We ran PBE-D3(BJ) on LAU-framework GeO2 at a temperature of 220 K and a pressure of 1 bar and found that its energy above the quartz form is 13.6 kJ/mol per T.
When TON-type SiO2 at 298 K and 8 bar is calculated with PBE-D3(BJ), the energy above the quartz form is 7.45 kJ/mol per T.